Computed values

According to ωB97M-V/C-PCM//B3LYP-D4, the aqueous hydrolysis of the Si-N bond of Si(OSiH₃)₂(OH)-NHSiH₃ (SiON cluster model) assisted by H₃PO₄ (associative pathway, 3 additional explicit waters, etchant concentration 1 mol/L) (remark: this method missed its lab check) has a complexation free energy at 25 °C (reactant complex minus separated reactants) of 46.6 kJ mol⁻¹, a ΔG of TS1 for Si-O bond formation at 25 °C with respect to the separate reactants of 63.2 kJ mol⁻¹, a free-energy difference at 25 °C (first intermediate, an adduct, minus separated reactants) of 41.5 kJ mol⁻¹, a G(INT2, adduct) − G(separated reactants) at 25 °C of 41.9 kJ mol⁻¹ and a product-complex free energy at 25 °C, referenced to the free reactants of -21.8 kJ mol⁻¹. According to r2SCAN-D4/SMD//B3LYP-D4, the aqueous SiCl₂(OH)-Cl + HF₂⁻ reaction (Si-Cl bond broken) (associative pathway, 3 additional explicit waters, etchant concentration 1 mol/L) (remark: this method missed its lab check) has a complexation free energy at 25 °C (reactant complex minus separated reactants) of 6.7 kJ mol⁻¹, a G_rel of the Si–F bond-forming, H-transfer transition state TS1 (25 °C, zero at separated reactants) of 27.6 kJ mol⁻¹, a free energy of the adduct intermediate relative to the isolated reactants at 25 °C of -27.8 kJ mol⁻¹, a Gibbs energy at 25 °C of the second transition state, where the silicon–chlorine bond breaks, referenced to infinitely separated reactants of -14.6 kJ mol⁻¹ and a product-complex free energy at 25 °C, referenced to the free reactants of -84.4 kJ mol⁻¹. At the ωB97M-V/SMD//B3LYP-D4 level, the aqueous reaction Si(NH₂)₂F-NHSiH₃ + HF₂⁻ (Si–N scission, SiN_x cluster model) (associative pathway, 3 additional explicit waters, etchant concentration 1 mol/L) (remark: this method missed its lab check) shows a complexation free energy at 25 °C (reactant complex minus separated reactants) of 21.2 kJ mol⁻¹, a ΔG of TS1 for Si-F bond formation at 25 °C with respect to the separate reactants of 38.4 kJ mol⁻¹, a free-energy difference at 25 °C (first intermediate, an adduct, minus separated reactants) of -35.6 kJ mol⁻¹, a ΔG of TS2 vs. separated reactants (Si–F formation, 25 °C) of 10.7 kJ mol⁻¹, a G(INT2, adduct) − G(separated reactants) at 25 °C of -15.7 kJ mol⁻¹ and a relative Gibbs energy of the third transition state (hydrogen transfer, 25 °C, separated reactants = 0) of 4.4 kJ mol⁻¹. According to r2SCAN-D4/SMD//B3LYP-D4, H₃PO₄-induced splitting of Si(OSiH₃)₂(OH)-OSiH₃ (SiO₂ model cluster) at its Si–O bond with H₃O⁺ as co-reactant under aqueous conditions (associative mechanism, 3 additional explicit waters, preformed etchant complex at 1 mol/L) (remark: this method missed its lab check) has a complexation free energy at 25 °C (reactant complex minus separated reactants) of 20.9 kJ mol⁻¹, a ΔG of TS1 for Si-O bond formation at 25 °C with respect to the separate reactants of 53.5 kJ mol⁻¹, a free-energy difference at 25 °C (first intermediate, an adduct, minus separated reactants) of 44.6 kJ mol⁻¹, a ΔG of TS2 vs. separated reactants (H transfer, 25 °C) of 63.9 kJ mol⁻¹, a G(INT2, adduct) − G(separated reactants) at 25 °C of 64.1 kJ mol⁻¹ and a ΔG(INT3, adduct) vs. separated reactants at 25 °C of 63.6 kJ mol⁻¹. At the PBE0-D3(BJ)/SMD//B3LYP-D4 level, the aqueous cleavage of the Si-O bond of Si(OH)3-OB(OH)3⁻ (a cluster model of borosilicate glass) by OH⁻ (3 further explicit waters, etchant at 1 mol/L, associative path) (remark: this method missed its lab check; continuum solvation is poor at so high a charge) shows a complexation free energy at 25 °C (reactant complex minus separated reactants) of -3.5 kJ mol⁻¹, a ΔG of TS1 for Si-O bond formation at 25 °C with respect to the separate reactants of 65.8 kJ mol⁻¹, a free energy of the adduct intermediate relative to the isolated reactants at 25 °C of 46.2 kJ mol⁻¹, a Gibbs free energy of TS2 (Si–O bond cleavage with H transfer) relative to the separated reactants at 25 °C of 54.1 kJ mol⁻¹ and a product-complex free energy at 25 °C, referenced to the free reactants of 6.4 kJ mol⁻¹. At the PBE0-D3(BJ)/SMD//B3LYP-D4 level, Si-N bond breaking in silicon nitride (modeled by the cluster Si(NHSiH₃)₂(OH)-NHSiH₃) by an aqueous etchant of HF plus H₃PO₄ (associative mechanism, 3 additional explicit waters, preformed etchant complex at 1 mol/L) (remark: this method missed its lab check) shows a complexation free energy at 25 °C (reactant complex minus separated reactants) of 18.6 kJ mol⁻¹, a ΔG of TS1 for Si-O bond formation at 25 °C with respect to the separate reactants of 50.4 kJ mol⁻¹, a free-energy difference at 25 °C (first intermediate, an adduct, minus separated reactants) of 17.5 kJ mol⁻¹, a ΔG of TS2 vs. separated reactants (H transfer, 25 °C) of 23.2 kJ mol⁻¹, a G(INT2, adduct) − G(separated reactants) at 25 °C of 15.3 kJ mol⁻¹ and a TS3 free energy relative to infinitely separated reactants (Si–F bond-forming step with 2 H transfers, T = 25 °C) of 35.9 kJ mol⁻¹. At the ωB97M-V/SMD//B3LYP-D4 level, the aqueous cleavage of the Si-O bond of SiF3-OSiH3 (a cluster model of SiO2) by HCl (3 further explicit waters, etchant at 1 mol/L, its parts already together, associative path) (remark: this method missed its lab check) shows a complexation free energy at 25 °C (reactant complex minus separated reactants) of 21.8 kJ mol⁻¹, a ΔG of TS1 for Si-O bond formation at 25 °C with respect to the separate reactants of 40.4 kJ mol⁻¹, a free-energy difference at 25 °C (first intermediate, an adduct, minus separated reactants) of 32.2 kJ mol⁻¹, a ΔG of TS2 vs. separated reactants (H transfer, 25 °C) of 62.8 kJ mol⁻¹, a G(INT2, adduct) − G(separated reactants) at 25 °C of 39.7 kJ mol⁻¹ and a TS3 free energy relative to infinitely separated reactants (Si–Cl bond-forming step with 2 H transfers, T = 25 °C) of 65.4 kJ mol⁻¹. According to ωB97M-V/C-PCM//B3LYP-D4, the aqueous-phase reaction of F⁻ with Ge(SiH₃)₂F-H (SiGe cluster model) that breaks the Ge-H bond (associative pathway, 3 additional explicit waters, etchant concentration 1 mol/L) (remark: this method missed its lab check) has a complexation free energy at 25 °C (reactant complex minus separated reactants) of 26.3 kJ mol⁻¹, a Gibbs free energy of the first transition state (Ge-O bond formation and 2 H transfers) relative to the separated reactants at 25 °C of 57.1 kJ mol⁻¹, a free energy of the adduct intermediate relative to the isolated reactants at 25 °C of 34.3 kJ mol⁻¹, a Gibbs energy of the second transition state relative to the separated reactants (Ge-F forms, Ge-H breaks and 2 H transfers, 25 °C) of 147.2 kJ/mol and a product-complex free energy at 25 °C, referenced to the free reactants of -6.9 kJ mol⁻¹. According to ωB97M-V/SMD//B3LYP-D4, the oxidation of the Ge–Ge bond in the germanium cluster model GeH(GeH₃)(OH)–GeH₃ by HO₂⁻ in aqueous solution (oxidation in a single elementary step, 1 molar etchant, 3 more waters included explicitly) (remark: this method missed its lab check) has a complexation free energy at 25 °C (reactant complex minus separated reactants) of 15.4 kJ mol⁻¹, a Gibbs energy of the transition state relative to the separated reactants (2 Ge-O bonds form, Ge-Ge breaks, O-O breaks and H transfer, 25 °C) of 82.4 kJ/mol and a product-complex free energy at 25 °C, referenced to the free reactants of -348.3 kJ mol⁻¹. According to ωB97M-V/C-PCM//B3LYP-D4, the aqueous cleavage of the Si-O bond of Si(OSiH3)F2-OSiH3 (a cluster model of SiO2) by H2SO4 (3 further explicit waters, etchant at 1 mol/L, its parts already together, associative path) (remark: this method missed its lab check) has a complexation free energy at 25 °C (reactant complex minus separated reactants) of 34.9 kJ mol⁻¹, a ΔG of TS1 for Si-O bond formation at 25 °C with respect to the separate reactants of 56.7 kJ mol⁻¹, a free-energy difference at 25 °C (first intermediate, an adduct, minus separated reactants) of 53.5 kJ mol⁻¹, a G(INT2, adduct) − G(separated reactants) at 25 °C of 72.0 kJ mol⁻¹ and a product-complex free energy at 25 °C, referenced to the free reactants of 50.3 kJ mol⁻¹. At the ωB97M-V/C-PCM//B3LYP-D4 level, H₃PO₄-facilitated water attack on cluster-modeled SiCN (Si(CH₃)(NH₂)₂-NHSiH₃) with Si-N bond rupture in an aqueous medium (associative pathway, 3 additional explicit waters, etchant concentration 1 mol/L) (remark: this method missed its lab check) shows a complexation free energy at 25 °C (reactant complex minus separated reactants) of -5.6 kJ mol⁻¹, a ΔG of TS1 for Si-O bond formation at 25 °C with respect to the separate reactants of 37.8 kJ mol⁻¹, a free-energy difference at 25 °C (first intermediate, an adduct, minus separated reactants) of 9.8 kJ mol⁻¹, a Gibbs free energy change from the isolated reactants to the second transition state (involving 2 H transfers) at 25 °C of 22.5 kJ mol⁻¹, a G(INT2, adduct) − G(separated reactants) at 25 °C of -33.1 kJ mol⁻¹ and a relative Gibbs energy of the third transition state (hydrogen transfer, 25 °C, separated reactants = 0) of 5.2 kJ mol⁻¹. According to PBE0-D3(BJ)/SMD//B3LYP-D4, Hf–O bond cleavage in Hf(OH)₂F-OHf(OH)₃ (a cluster model of HfO₂) by OH⁻ in aqueous solution (3 additional explicit water molecules, 1 M etchant, hydrolysis) (remark: this method missed its lab check; includes the metal's uptake of water; the metal may hold too few waters; forms with a further bridge, which can be much lower, were left out) has a complexation free energy at 25 °C (reactant complex minus separated reactants) of -128.6 kJ mol⁻¹, a Gibbs free energy of activation for Hf–O bond cleavage at 25 °C relative to the separated reactants of -77.7 kJ mol⁻¹ and a product-complex free energy at 25 °C, referenced to the free reactants of -86.1 kJ mol⁻¹. According to LC-ωPBE-D3(BJ)/SMD//B3LYP-D4, the aqueous cleavage of the Si-O bond of Si(OSiH3)F2-OSiH3 (a cluster model of SiO2) by HF2⁻ with NH4⁺ (3 further explicit waters, etchant at 1 mol/L, its parts already together, associative path) (remark: this method missed its lab check) has a complexation free energy at 25 °C (reactant complex minus separated reactants) of 25.2 kJ mol⁻¹, a ΔG of TS1 for Si-F bond formation at 25 °C with respect to the separate reactants of 29.4 kJ mol⁻¹, a free-energy difference at 25 °C (first intermediate, an adduct, minus separated reactants) of 11.5 kJ mol⁻¹, a free energy of the second transition state (Si-F bond formation with 3 hydrogen transfers) with respect to the isolated reactants at 25 °C of 36.9 kJ mol⁻¹, a G(INT2, adduct) − G(separated reactants) at 25 °C of 3.7 kJ mol⁻¹ and a ΔG‡ for Si-O bond cleavage via TS3 measured from the separated reactants at 25 °C of 22.5 kJ mol⁻¹. According to ωB97M-V/C-PCM//B3LYP-D4, the aqueous cleavage of the Si-O bond of SiF3-OSO2OH (a cluster model of SiO2 in sulfuric acid) by HF with H3O⁺ (3 further explicit waters, etchant at 1 mol/L, its parts already together, associative path) (remark: this method missed its lab check) has a complexation free energy at 25 °C (reactant complex minus separated reactants) of 26.6 kJ mol⁻¹, a G_rel of the Si–F bond-forming, H-transfer transition state TS1 (25 °C, zero at separated reactants) of 49.6 kJ mol⁻¹, a free energy of the adduct intermediate relative to the isolated reactants at 25 °C of 20.4 kJ mol⁻¹ and a product-complex free energy at 25 °C, referenced to the free reactants of -9.1 kJ mol⁻¹. According to LC-ωPBE-D3(BJ)/SMD//B3LYP-D4, the aqueous cleavage of the Si-C bond of Si(CH2SiH3)(OH)2-CH2SiH3 (a cluster model of SiC or SiCO) by acid hydrolysis with H3O⁺ (3 further explicit waters, etchant at 1 mol/L, direct path with no adduct) (remark: this method missed its lab check; probably too high, as the hydronium must stay beside the bond) has a complexation free energy at 25 °C (reactant complex minus separated reactants) of 29.3 kJ mol⁻¹, a Gibbs free energy of the first transition state (H transfer) relative to the separated reactants at 25 °C of 160.7 kJ mol⁻¹, a Gibbs free energy of the intermediate (bond intact) relative to the separated reactants at 25 °C of 138.0 kJ mol⁻¹ and a product-complex free energy at 25 °C, referenced to the free reactants of -36.7 kJ mol⁻¹. According to LC-ωPBE-D3(BJ)/SMD//B3LYP-D4, the cleavage of the Zr–O bond by H₂O₂ (O–O bond retained) in water for the ZrF₃-OZr(OH)₃ cluster model of ZrO₂ (microsolvated by 3 extra waters, 1 mol/L etchant, metal binds the entering ligand first) (remark: this method missed its lab check; includes the metal's uptake of water; the metal may hold too few waters; forms with a further bridge, which can be much lower, were left out) has a complexation free energy at 25 °C (reactant complex minus separated reactants) of -58.7 kJ mol⁻¹, a ΔG of TS1 for Zr-O bond formation at 25 °C with respect to the separate reactants of -29.6 kJ mol⁻¹, a Gibbs free energy of the first intermediate (bond intact, new non-water ligand on the metal) relative to the separated reactants at 25 °C of -59.9 kJ mol⁻¹, a ΔG of TS2 vs. separated reactants (H transfer, 25 °C) of -59.1 kJ mol⁻¹, a Gibbs free energy of the second intermediate (bond intact, new non-water ligand on the metal) relative to the separated reactants at 25 °C of -91.3 kJ mol⁻¹ and a G(INT3) − G(separated reactants) at 25 °C with the bond intact and a new non-water group bound to the metal of -94.8 kJ mol⁻¹. At the LC-ωPBE-D3(BJ)/SMD//B3LYP-D4 level, hydrolysis of the Si–Ge bond in the SiGe cluster model SiH₂(OH)-GeH₃ by H2O in aqueous solution (associative route in pure H₂O, 3 explicit waters in addition to the reactants) (remark: this method missed its lab check) shows a complexation free energy at 25 °C (reactant complex minus separated reactants) of 15.2 kJ mol⁻¹, a free-energy difference at 25 °C (first intermediate, an adduct, minus separated reactants) of 101.0 kJ mol⁻¹, a G_rel of intermediate 2 after bond scission and attachment of a new group to the center (25 °C, reference: separated reactants) of 71.0 kJ mol⁻¹, a Gibbs free energy of TS3 (2 H transfers) relative to the separated reactants at 25 °C of 75.4 kJ mol⁻¹ and a product-complex free energy at 25 °C, referenced to the free reactants of -69.0 kJ mol⁻¹. At the r2SCAN-D4/SMD//B3LYP-D4 level, the breaking of the Al–O bond in the [Al(OH)₃-OSi(OH)₃]⁻ cluster model of aluminum silicate by aqueous OH⁻ (3 additional explicit water molecules, 1 M etchant, hydrolysis) (remark: this method missed its lab check; continuum solvation is poor at so high a charge; includes the metal's uptake of water; the metal may hold too few waters; forms with a further bridge, which can be much lower, were left out) shows a complexation free energy at 25 °C (reactant complex minus separated reactants) of -8.6 kJ mol⁻¹, a Gibbs free energy of activation for Al–O bond cleavage at 25 °C relative to the separated reactants of 33.3 kJ mol⁻¹ and a product-complex free energy at 25 °C, referenced to the free reactants of 8.3 kJ mol⁻¹. According to ωB97M-V/SMD//B3LYP-D4, the breaking of the Zr-O bond in a cluster model of ZrO₂, Zr(OH)₃-OZr(OH)₃, on reaction with HBr in the aqueous phase (1 M pre-complexed etchant, +3 explicit H2O, new metal-ligand bond forms first) (remark: this method missed its lab check; includes the metal's uptake of water; the metal may hold too few waters; forms with a further bridge, which can be much lower, were left out) has a complexation free energy at 25 °C (reactant complex minus separated reactants) of -101.5 kJ mol⁻¹, a ΔG of TS1 for Zr-Br bond formation at 25 °C with respect to the separate reactants of -76.7 kJ mol⁻¹, a Gibbs energy with respect to the infinitely separated reactants of the intermediate with the bond intact and a new group other than water coordinated to the metal at 25 °C of -118.9 kJ mol⁻¹, a Gibbs energy at 25 °C of the second transition state, where the zirconium–oxygen bond breaks, referenced to infinitely separated reactants of -65.0 kJ mol⁻¹ and a product-complex free energy at 25 °C, referenced to the free reactants of -76.1 kJ mol⁻¹. According to ωB97M-V/SMD//B3LYP-D4, the aqueous-phase reaction of F⁻ with GeH(SiH₃)(OH)-H (SiGe cluster model) that breaks the Ge-H bond (associative pathway, 3 additional explicit waters, etchant concentration 1 mol/L) (remark: this method missed its lab check) has a complexation free energy at 25 °C (reactant complex minus separated reactants) of 27.0 kJ mol⁻¹, a free-energy difference at 25 °C (first intermediate, an adduct, minus separated reactants) of 43.4 kJ mol⁻¹, a G_rel of intermediate 2 after bond scission and attachment of a new group to the center (25 °C, reference: separated reactants) of 141.8 kJ mol⁻¹, a relative Gibbs energy of the third transition state (hydrogen transfer, 25 °C, separated reactants = 0) of 142.7 kJ mol⁻¹ and a product-complex free energy at 25 °C, referenced to the free reactants of 26.2 kJ mol⁻¹. At the ωB97M-V/C-PCM//B3LYP-D4 level, the reaction of Ge(OH)₃-Cl with F⁻ in water that breaks the Ge–Cl bond (associative pathway, 3 additional explicit waters, etchant concentration 1 mol/L) (remark: this method missed its lab check) shows a complexation free energy at 25 °C (reactant complex minus separated reactants) of -1.7 kJ mol⁻¹, a ΔG of TS1 for Ge-F bond formation at 25 °C with respect to the separate reactants of 7.6 kJ mol⁻¹, a free energy of the adduct intermediate relative to the isolated reactants at 25 °C of -31.5 kJ mol⁻¹, a Gibbs energy at 25 °C of the second transition state, where the germanium–chlorine bond breaks, referenced to infinitely separated reactants of -30.3 kJ mol⁻¹ and a product-complex free energy at 25 °C, referenced to the free reactants of -37.7 kJ mol⁻¹. At the DLPNO-CCSD(T)/CBS//B3LYP-D4 plus ωB97M-V/SMD solvation level, the aqueous cleavage of the Si-O bond of Si(OH)2(O⁻)-OSiH3 (a cluster model of SiO2 in an alkali) by HF2⁻ (associative pathway, 3 additional explicit waters, etchant concentration 1 mol/L) (remark: this method missed its lab check; continuum solvation is poor at so high a charge) shows a complexation free energy at 25 °C (reactant complex minus separated reactants) of -26.1 kJ mol⁻¹, a ΔG of TS1 for Si-F bond formation at 25 °C with respect to the separate reactants of 10.4 kJ mol⁻¹, a free energy of the adduct intermediate relative to the isolated reactants at 25 °C of -10.2 kJ mol⁻¹, a Gibbs energy at 25 °C of the second transition state, where the silicon–oxygen bond breaks, referenced to infinitely separated reactants of 29.5 kJ mol⁻¹ and a product-complex free energy at 25 °C, referenced to the free reactants of -13.3 kJ mol⁻¹. According to PBE0-D3(BJ)/SMD//B3LYP-D4, the reaction of Hf(OH)₃-NHHf(OH)₃ (a model cluster for the oxidized hafnium nitride surface) with H₂O₂ in water that breaks the Hf–N bond without O–O cleavage (microsolvated by 3 extra waters, 1 mol/L etchant, metal binds the entering ligand first) (remark: this method missed its lab check; includes the metal's uptake of water; the metal may hold too few waters; forms with a further bridge, which can be much lower, were left out) has a complexation free energy at 25 °C (reactant complex minus separated reactants) of -141.1 kJ mol⁻¹, a G_rel of the Hf–O bond-forming, H-transfer transition state TS1 (25 °C, zero at separated reactants) of -83.2 kJ mol⁻¹, a Gibbs free energy of the first intermediate (bond intact, new non-water ligand on the metal) relative to the separated reactants at 25 °C of -148.2 kJ mol⁻¹, a Gibbs free energy of the second intermediate (bond intact, new non-water ligand on the metal) relative to the separated reactants at 25 °C of -144.7 kJ mol⁻¹ and a product-complex free energy at 25 °C, referenced to the free reactants of -213.1 kJ mol⁻¹. According to PBE0-D3(BJ)/SMD//B3LYP-D4, the reaction of the HF₂⁻ ion with SiH(GeH₃)₂-H (a cluster model of SiGe) in water that breaks the Si-H bond (associative pathway, 3 additional explicit waters, etchant concentration 1 mol/L) (remark: this method missed its lab check) has a complexation free energy at 25 °C (reactant complex minus separated reactants) of 30.9 kJ mol⁻¹, a ΔG of TS1 for Si-F bond formation at 25 °C with respect to the separate reactants of 63.9 kJ mol⁻¹, a free energy of the adduct intermediate relative to the isolated reactants at 25 °C of 60.9 kJ mol⁻¹, a ΔG(separated reactants → TS2) for Si–H bond cleavage with transfer of H at 25 °C of 80.0 kJ mol⁻¹ and a product-complex free energy at 25 °C, referenced to the free reactants of -23.9 kJ mol⁻¹. According to PBE0-D3(BJ)/SMD//B3LYP-D4, Ge-Ge bond cleavage by F⁻ in the germanium cluster model Ge(OH)₃-GeH₃ in water (associative pathway, 3 additional explicit waters, etchant concentration 1 mol/L) (remark: this method missed its lab check) has a complexation free energy at 25 °C (reactant complex minus separated reactants) of 24.1 kJ mol⁻¹, a free-energy difference at 25 °C (first intermediate, an adduct, minus separated reactants) of 40.3 kJ mol⁻¹, a Gibbs free energy of TS2 (Ge–Ge bond cleavage) relative to the separated reactants at 25 °C of 123.8 kJ mol⁻¹, a G_rel of intermediate 2 after bond scission and attachment of a new group to the center (25 °C, reference: separated reactants) of 115.8 kJ mol⁻¹, a relative Gibbs energy of the third transition state (hydrogen transfer, 25 °C, separated reactants = 0) of 124.5 kJ mol⁻¹ and a product-complex free energy at 25 °C, referenced to the free reactants of 31.7 kJ mol⁻¹. At the ωB97M-V/C-PCM//B3LYP-D4 level, the aqueous-phase scission of the Si-C linkage by OH⁻ in the SiF₃-CH₃ cluster representing an organosilicate low-κ dielectric (1 further explicit water, etchant at 1 mol/L, associative path) (remark: this method missed its lab check; with so few waters the separated reactants lie too high, so the etchant seems too reactive) shows a complexation free energy at 25 °C (reactant complex minus separated reactants) of 30.7 kJ mol⁻¹, a G_rel of the Si–O bond-forming, H-transfer transition state TS1 (25 °C, zero at separated reactants) of 30.6 kJ mol⁻¹, a free energy of the adduct intermediate relative to the isolated reactants at 25 °C of -94.3 kJ mol⁻¹, a Gibbs energy of the second transition state relative to the separated reactants (Si-O forms, Si-C breaks and H transfer, 25 °C) of 52.6 kJ/mol and a product-complex free energy at 25 °C, referenced to the free reactants of -198.5 kJ mol⁻¹. According to ωB97M-V/SMD//B3LYP-D4, the breaking of the In-O bond in a cluster model of In₂O₃, In(OH)₂(H₂O)-OIn(OH)₂(H₂O), on reaction with HBr in the aqueous phase (1 M pre-complexed etchant, +3 explicit H2O, new metal-ligand bond forms first) (remark: this method missed its lab check; includes the metal's uptake of water; the metal may hold too few waters; forms with a further bridge, which can be much lower, were left out) has a complexation free energy at 25 °C (reactant complex minus separated reactants) of -87.9 kJ mol⁻¹, a ΔG of TS1 for In-Br bond formation at 25 °C with respect to the separate reactants of -82.5 kJ mol⁻¹, a Gibbs energy at 25 °C of the second transition state, where the indium–oxygen bond breaks, referenced to infinitely separated reactants of -87.3 kJ mol⁻¹ and a product-complex free energy at 25 °C, referenced to the free reactants of -92.1 kJ mol⁻¹. At the ωB97M-V/C-PCM//B3LYP-D4 level, the aqueous-phase hydrolysis of the In-N linkage by H₃O⁺ in the In(OH)F(H₂O)-NHIn(OH)₂(H₂O) cluster representing InN (3 additional explicit water molecules, 1 M etchant, hydrolysis) (remark: this method missed its lab check; includes the metal's uptake of water; the metal may hold too few waters; forms with a further bridge, which can be much lower, were left out) shows a complexation free energy at 25 °C (reactant complex minus separated reactants) of -85.0 kJ mol⁻¹, a Gibbs energy of the transition state relative to the separated reactants (In-N breaks and 2 H transfers, 25 °C) of -4.0 kJ/mol and a product-complex free energy at 25 °C, referenced to the free reactants of -60.7 kJ mol⁻¹. At the r2SCAN-D4/SMD//B3LYP-D4 level, the aqueous cleavage of the Si-O bond of SiF2-O in the ring SiF2O(SiH2O)4 (a cluster model of SiO2) by HF with H3O⁺ (associative mechanism, 3 additional explicit waters, preformed etchant complex at 1 mol/L) (remark: this method missed its lab check) shows a complexation free energy at 25 °C (reactant complex minus separated reactants) of 36.8 kJ mol⁻¹, a G_rel of the Si–F bond-forming, H-transfer transition state TS1 (25 °C, zero at separated reactants) of 51.0 kJ mol⁻¹, a free-energy difference at 25 °C (first intermediate, an adduct, minus separated reactants) of 35.8 kJ mol⁻¹, a G(INT2, adduct) − G(separated reactants) at 25 °C of 48.0 kJ mol⁻¹ and a product-complex free energy at 25 °C, referenced to the free reactants of 31.4 kJ mol⁻¹. At the r2SCAN-D4/SMD//B3LYP-D4 level, the aqueous cleavage of the Si-N bond of Si(OSiH3)2(OH)-NHSiH3 (a cluster model of silicon oxynitride) by F⁻ (3 further explicit waters, etchant at 1 mol/L, associative path) (remark: this method missed its lab check) shows a complexation free energy at 25 °C (reactant complex minus separated reactants) of 14.9 kJ mol⁻¹, a ΔG of TS1 for Si-F bond formation at 25 °C with respect to the separate reactants of 31.9 kJ mol⁻¹, a free-energy difference at 25 °C (first intermediate, an adduct, minus separated reactants) of 20.5 kJ mol⁻¹, a ΔG of TS2 vs. separated reactants (H transfer, 25 °C) of 50.1 kJ mol⁻¹, a G(INT2, adduct) − G(separated reactants) at 25 °C of 46.0 kJ mol⁻¹ and a relative Gibbs energy of the third transition state (hydrogen transfer, 25 °C, separated reactants = 0) of 45.2 kJ mol⁻¹. According to LC-ωPBE-D3(BJ)/SMD//B3LYP-D4, the cleavage of the Si–O bond by H₂O₂ (O–O bond retained) in water for the Si(OH)₂F-OSiH₃ cluster model of SiO₂ (associative pathway, 3 additional explicit waters, etchant concentration 1 mol/L) (remark: this method missed its lab check) has a complexation free energy at 25 °C (reactant complex minus separated reactants) of 17.6 kJ mol⁻¹, a free-energy difference at 25 °C (first intermediate, an adduct, minus separated reactants) of 59.1 kJ mol⁻¹, a ΔG of TS2 vs. separated reactants (H transfer, 25 °C) of 78.2 kJ mol⁻¹, a G(INT2, adduct) − G(separated reactants) at 25 °C of 75.1 kJ mol⁻¹, a ΔG‡ for Si-O bond cleavage via TS3 measured from the separated reactants at 25 °C of 83.5 kJ mol⁻¹ and a product-complex free energy at 25 °C, referenced to the free reactants of 51.9 kJ mol⁻¹. At the r2SCAN-D4/SMD//B3LYP-D4 level, the breaking of the Ga-N bond in a cluster model of GaN, GaCl₂(H₂O)-NH₂, on reaction with HF in the aqueous phase (microsolvated by 3 extra waters, 1 mol/L etchant, metal binds the entering ligand first) (remark: this method missed its lab check; includes the metal's uptake of water; the metal may hold too few waters) shows a complexation free energy at 25 °C (reactant complex minus separated reactants) of 9.9 kJ mol⁻¹, a G_rel of the Ga–F bond-forming, H-transfer transition state TS1 (25 °C, zero at separated reactants) of 27.7 kJ mol⁻¹, a Gibbs energy with respect to the infinitely separated reactants of the intermediate with the bond intact and a new group other than water coordinated to the metal at 25 °C of 1.7 kJ mol⁻¹, a Gibbs free energy of TS2 (Ga–N bond cleavage with H transfer) relative to the separated reactants at 25 °C of 41.2 kJ mol⁻¹ and a product-complex free energy at 25 °C, referenced to the free reactants of -14.1 kJ mol⁻¹.